Simulation summary

Calculations on orthorhombic Nb₂B₃ (Cmcm, No. 63) (evaluated at temperature T = 600 K) with r2SCAN meta-GGA (remark: metallic, and in good metals electrons carry most of the heat; by r2SCAN, their part is 62 W/(m K) at 300 K; the lattice part leaves out scattering by electrons, so may be too high) yield a κL of 25 W/mK, an isotope-pure lattice thermal conductivity (LTC) of 26 W/mK, a κ_lat (grain size 100 nm) of 15 W/mK, a thermal diffusivity due to phonons of 6.8 mm²/s, a volumetric heat capacity at constant volume of 3.68 MJ/(m³ K) and a heat-capacity-weighted anharmonic linewidth (% of frequency) of 1.1.

Calculations on orthorhombic Sr₃Sb₂O (Cmcm, No. 63) with r2SCAN+rVV10 yield a highest phonon frequency ω_max of 413 cm-1, a phonon band centre of 145 cm-1, a first-moment Debye temperature of 278 K, a largest phonon band gap of 95 cm-1, a zero-point vibrational energy (ZPVE) of 26.9 meV atom⁻¹ and a constant-volume specific heat (Cv, 298 K) of 0.270 J/g·K.

Calculations on monoclinic Sr₂CoWO₆ (P2₁/c, No. 14) (evaluated at temperature T = 600 K) with r2SCAN+U yield a wavenumber below which modes carry 50% of the heat in a polycrystal with 100 nm grains of 66 cm-1 and a wavenumber below which modes carry 90% of the heat in a polycrystal with 100 nm grains of 401 cm-1.

Calculations on mobile holes (h⁺) in hexagonal YMgTl (P6̄2m, No. 189) with r2SCAN with spin–orbit coupling (remark: The undoped crystal's own electrons and holes change the coefficient by 10 μV/K or more up to 10²⁰ per cm³ at 300 K, up to 10²⁰ at 600 K and up to 10²¹ at 900 K, and the second set's often at heavier doping and lower temperature too. Those values, of which some even have their sign reversed, hang on the overlap, and on giving electrons and holes the same relaxation time. r2SCAN can close a real gap. HSE06 gives these bands no gap) yield an absolute Seebeck coefficient S(T = 900 K) at doping level N = 1e+18 cm⁻³ of -26 μV/K, an absolute Seebeck coefficient S(T = 900 K) at doping level N = 1e+19 cm⁻³ of -25 μV/K, an absolute Seebeck coefficient S(T = 900 K) at doping level N = 1e+20 cm⁻³ of -16 μV/K and an absolute Seebeck coefficient S(T = 900 K) at doping level N = 1e+21 cm⁻³ of 54 μV/K.

With r2SCAN meta-GGA, we obtain for triclinic Na₄GeO₄ (P1̄, No. 2) (evaluated at temperature T = 600 K) a cubic anharmonic force as a percentage of the harmonic force at classical thermal displacements of 27, a percentage contribution of four-phonon processes to the scattering of heat-carrying phonons of 14 and a coherence contribution to lattice thermal conductivity in percent of 35.

With r2SCAN meta-GGA, we obtain for hexagonal Ni₃Sn (P6₃/mmc, No. 194) a ħω_ph at 50% of cumulative ρ(77 K) of 16 meV.

Calculations on cubic SrY₂O₄ (Fd3̄m, No. 227) with r2SCAN meta-GGA (remark: without LO-TO splitting) yield a maximum zone-center phonon frequency (no LO-TO splitting) of 563 cm-1.

With HSE06 with spin–orbit coupling, we obtain for holes in CuMg2InSe4 (Cm) an absolute Seebeck coefficient S(T = 900 K) at doping level N = 1e+18 cm⁻³ of 647 μV/K, an absolute Seebeck coefficient S(T = 900 K) at doping level N = 1e+19 cm⁻³ of 503 μV/K, an absolute Seebeck coefficient S(T = 900 K) at doping level N = 1e+20 cm⁻³ of 308 μV/K and an absolute Seebeck coefficient S(T = 900 K) at doping level N = 1e+21 cm⁻³ of 130 μV/K.